{"compound": "BiSbSe3", "space_group": "Cm", "system": "sheet, 1 layer", "method": "CHGNet 0.3.0+D3(BJ) (machine-learned potential)", "cleavage energy [J m⁻²]": 0.47}